DFT (r2SCAN) gives RbCuC2 in P4/mmm an rms displacement of Rb along c at 298 K of 0.269 Å, a u_rms of Rb perpendicular to c at 298 K of 0.160 Å, an rms displacement of Cu along c at 298 K of 0.101 Å, a u_rms of Cu perpendicular to c at 298 K of 0.177 Å, an rms displacement of C along c at 298 K of 0.103 Å and a u_rms of C perpendicular to c at 298 K of 0.168 Å.

DFT (r2SCAN) gives GeOSe2Sr in #19 a root mean square displacement (RMSD) of O along the crystallographic a axis at 298 K of 0.110 Å, an rms vibrational amplitude of O in the b direction at 298 K of 0.107 Å, an rms displacement of O along c at 298 K of 0.119 Å, a root mean square displacement (RMSD) of Se along the crystallographic a axis at 298 K of 0.136 Å, an rms vibrational amplitude of Se in the b direction at 298 K of 0.117 Å and an rms displacement of Se along c at 298 K of 0.128 Å.

DFT (r2SCAN) predicts that HfMoP in #189 has an rms displacement of Hf along c at 298 K of 0.053 Å, a u_rms of Hf perpendicular to c at 298 K of 0.060 Å, an rms displacement of Mo along c at 298 K of 0.054 Å, a u_rms of Mo perpendicular to c at 298 K of 0.048 Å, an rms displacement of P along c at 298 K of 0.057 Å and a u_rms of P perpendicular to c at 298 K of 0.060 Å.

DFT (r2SCAN) predicts that Ba2NbO6Rh in #194 has an rms displacement of Ba along c at 298 K of 0.088 Å, a u_rms of Ba perpendicular to c at 298 K of 0.079 Å, an rms displacement of Rh along c at 298 K of 0.051 Å, a u_rms of Rh perpendicular to c at 298 K of 0.054 Å, an rms displacement of Nb along c at 298 K of 0.054 Å and a u_rms of Nb perpendicular to c at 298 K of 0.055 Å.